r2SCAN+rVV10 gives the etch step (*Si)3Si(OH) + HBr(g) → (*Si)3SiBr + H2O(g) (HBr replacing OH) on Si(111), with one OH on each top Si atom (1.15 nm² cell) (remark: the saddle covers only a later part of the step) a change in surface-normal dipole per cell at the TS vs. the pre-reaction surface (outward positive) of -0.28 e Å, a Hirshfeld charge on the reacting Si atom at the transition state of 0.15 e, a Hirshfeld charge on the reacting O atom at the transition state of -0.17 e, a Hirshfeld charge on the reacting Br atom at the transition state of -0.19 e and a Hirshfeld charge on the reacting H atom at the transition state of 0.14 e. r2SCAN+rVV10 predicts that the etch step (*O)SiF3 + HF(g) + HF(g) → *OH + HF(g) + SiF4(g) (HF breaking the last Si-O back bond, with a second HF as the proton's relay; once the site has reacted with 1 HF) on α-quartz SiO2(0001) with a surface F density of 9.7 nm⁻² (1.44 nm² cell) (remark: the saddle covers only a later part of the step) has a change in surface-normal dipole per cell at the TS vs. the pre-reaction surface (outward positive) of -0.15 e Å. r2SCAN+rVV10 gives the etch step F2(g) → F (on a further Ge and a further Ge) + F (on the site's neighbour Ge), with the surface's Ge-Ge parted (the first reaction of F2 near the Ge-Ge dimer bond of (*Ge)2(*GeF)GeF) on Ge(100)-2×1 with the dangling bond of every dimer atom saturated by one F (1.28 nm² cell) an out-of-plane dipole change per cell with the reaction products still adsorbed (relative to the surface before reaction, positive outwards) of -0.04 e Å.